First-principles data

Formula	Space group	Functional	Shear modulus (Hill average) [GPa]	Young's modulus (Hill average) [GPa]	Highest zone-centre vibration of the computed cell [cm⁻¹]	Energy of mixing from ScCuO2 and ScAgO2 in the P63/mmc structure [meV/atom]	Poisson's ratio (Hill average)	Longitudinal speed of sound in a polycrystal [km/s]
Sc2CuAgO4	C2/m, #12	SevenNet-0 (machine-learned potential)	36.10	98.90	667.2	16.42	0.370	5.943